Calculated properties

* amorphous oxide of In and Ga in the atomic ratio 1:5, Ga atom (bonded to 4 O; 3.33 Å from the defect) (the lower in coupling of 2 such) at an O vacancy (charge +2; the missing O was bonded to 3 Ga; nearest metals Ga at 2.0 Å, Ga at 2.1 Å, Ga at 2.5 Å, In at 3.0 Å and Ga at 3.3 Å): LAK on r²SCAN geometries (remark: such values missed their lab check; a learned potential made the glass; the sign means little, as η is near 1) quadrupole coupling C_Q of ⁷¹Ga -18.0 MHz
* amorphous In-Ga oxide (In:Ga = 1:2), Ga atom (bonded to 4 O at 1.81 to 1.89 Å) (the highest in coupling of 3 such), defect-free, quenched sample 2: r2SCAN (remark: such values missed their lab check; a learned potential made the glass; the sign means little, as η is near 1) quadrupole coupling C_Q of ⁷¹Ga -10.5 MHz, field-gradient asymmetry η 0.99
* amorphous oxide of In and Ga in the atomic ratio 2:1, Ga atom (bonded to 5 O at 1.83 to 2.03 Å), undefected host, quenched structure no. 1: HSE06 on r²SCAN geometries (remark: such values missed their lab check; a learned potential made the glass) quadrupole coupling C_Q of ⁷¹Ga 6.7 MHz
* amorphous Ga-Zn oxide (Ga:Zn = 2:1), Ga atom (bonded to 4 O at 1.82 to 1.93 Å), defect-free, quenched sample 1: LAK on r²SCAN geometries (remark: such values missed their lab check; a learned potential made the glass; the sign means little, as η is near 1) quadrupole coupling C_Q of ⁷¹Ga 22.7 MHz
* a-Ga₂O₃, Ga atom (bonded to 4 O; to 5 O without the defect; 2.27 Å from the defect) at an O vacancy (charge +2; the missing O was bonded to 4 Ga; nearest metals Ga at 2.1 Å, Ga at 2.2 Å, Ga at 2.3 Å, Ga at 2.4 Å and Ga at 3.3 Å): LAK on r²SCAN geometries (remark: such values missed their lab check; a learned potential made the glass) quadrupole coupling C_Q of ⁷¹Ga -15.6 MHz
* a-InGaZnO₄ obtained at a quenching rate of 270 K ps⁻¹, Ga atom (bonded to 4 O; 3.30 Å from the defect) at an O vacancy (charge +2; the missing O was bonded to 1 In, 1 Ga and 1 Zn; nearest metals In at 1.9 Å, Zn at 2.0 Å, Ga at 2.5 Å, Ga at 3.1 Å and Ga at 3.3 Å): r2SCAN (remark: such values missed their lab check; a learned potential made the glass) quadrupole coupling C_Q of ⁷¹Ga 26.3 MHz, field-gradient asymmetry η 0.08
* amorphous InGaZnO_x (In/Ga/Zn molar ratio 4/2/3), Ga atom (bonded to 4 O; 3.15 Å from the defect) at an O vacancy holding one H (charge -1; as H on metal; the missing O was bonded to 2 In and 1 Ga; nearest metals In at 1.9 Å, In at 2.1 Å, Ga at 2.9 Å, In at 3.1 Å and Ga at 3.2 Å): LAK on r²SCAN geometries (remark: such values missed their lab check; a learned potential made the glass; it may ionize in a larger cell; metals trap two of the electrons, and in HSE06 such forms are almost never as stable as charge +1; includes a lasting rearrangement of the glass; the sign means little, as η is near 1) quadrupole coupling C_Q of ⁷¹Ga -16.6 MHz
* amorphous InGaZnO_x (In/Ga/Zn molar ratio 1/4/1), Ga atom (bonded to 4 O at 1.81 to 1.89 Å), undefected host, quenched structure no. 1: LAK on r²SCAN geometries (remark: such values missed their lab check; a learned potential made the glass; the sign means little, as η is near 1) quadrupole coupling C_Q of ⁷¹Ga -15.3 MHz
* amorphous InGaZnO_x (In/Ga/Zn molar ratio 2/1/1), Ga atom (bonded to 5 O; to 4 O without the defect; 3.09 Å from the defect) at interstitial H (charge -1; as a hydroxyl; nearest metals Ga at 2.4 Å, In at 2.5 Å, In at 2.6 Å, Zn at 2.7 Å and In at 3.0 Å): r2SCAN (remark: such values missed their lab check; a learned potential made the glass; it may ionize in a larger cell; metals trap two of the electrons, and in HSE06 such forms are almost never as stable as charge +1) quadrupole coupling C_Q of ⁷¹Ga 17.9 MHz, field-gradient asymmetry η 0.73
* amorphous InGaZnO_x (In/Ga/Zn molar ratio 1/3/2), Ga atom (neighbours O at 1.79, 1.81, 1.88 and 1.98 Å; nearest metal Ga at 2.90 Å; 2.81 Å from the defect) at interstitial H (charge +1; as a hydroxyl; nearest metals Zn at 2.4 Å, Zn at 2.5 Å, In at 2.6 Å, Ga at 2.6 Å and In at 2.7 Å): HSE06 on r²SCAN geometries (remark: such values missed their lab check; a learned potential made the glass) quadrupole coupling C_Q of ⁷¹Ga 28.8 MHz, field-gradient asymmetry η 0.28
* amorphous InGaZnO_x (In/Ga/Zn molar ratio 1/3/6), Ga atom (bonded to 4 O; 3.20 Å from the defect) at interstitial H (charge -1; as a hydroxyl; nearest metals Ga at 2.3 Å, Zn at 2.4 Å, Zn at 2.7 Å, Zn at 2.8 Å and In at 3.0 Å): LAK on r²SCAN geometries (remark: such values missed their lab check; a learned potential made the glass; metals trap two of the electrons, and in HSE06 such forms are almost never as stable as charge +1) quadrupole coupling C_Q of ⁷¹Ga 21.7 MHz
* amorphous InGaZnO_x (In/Ga/Zn molar ratio 1/2/1), Ga atom (bonded to 4 O; 3.19 Å from the defect) at interstitial H (charge +1; as a hydroxyl; nearest metals Ga at 2.4 Å, Ga at 2.4 Å, Ga at 2.7 Å, Ga at 2.8 Å and Ga at 3.2 Å): LAK on r²SCAN geometries (remark: such values missed their lab check; a learned potential made the glass; includes a lasting rearrangement of the glass) quadrupole coupling C_Q of ⁷¹Ga 12.9 MHz
* amorphous In-Ga-Zn oxide (In:Ga:Zn = 3:1:2), Ga atom (bonded to 4 O at 1.81 to 1.88 Å) (the higher in coupling of 2 such), defect-free, quenched sample 4: LAK on r²SCAN geometries (remark: such values missed their lab check; a learned potential made the glass) quadrupole coupling C_Q of ⁷¹Ga 18.5 MHz
* amorphous In-Ga-Zn oxide (In:Ga:Zn = 3:1:1), Ga atom (bonded to 4 O; 3.32 Å from the defect) at an O vacancy holding one H (charge +1; as H on metal; the missing O was bonded to 2 In and 1 Ga; nearest metals Ga at 1.6 Å, In at 2.2 Å, In at 2.6 Å, In at 3.2 Å and In at 3.6 Å): r2SCAN (remark: such values missed their lab check; a learned potential made the glass; the sign means little, as η is near 1) quadrupole coupling C_Q of ⁷¹Ga -13.4 MHz, field-gradient asymmetry η 0.98
* amorphous In-Ga-Zn oxide (In:Ga:Zn = 2:2:1), Ga atom (bonded to 4 O at 1.82 to 1.94 Å), defect-free, quenched sample 1: LAK on r²SCAN geometries (remark: such values missed their lab check; a learned potential made the glass) quadrupole coupling C_Q of ⁷¹Ga 20.4 MHz
* amorphous In-Ga oxide (In:Ga = 3:1), Ga atom (bonded to 4 O; 3.54 Å from the defect) at interstitial H (charge -1; as H on metal; nearest metals Ga at 1.5 Å, Ga at 3.0 Å, In at 3.0 Å, Ga at 3.1 Å and Ga at 3.2 Å): HSE06 on r²SCAN geometries (remark: such values missed their lab check; a learned potential made the glass; usually not the lowest form at this charge) quadrupole coupling C_Q of ⁷¹Ga 15.7 MHz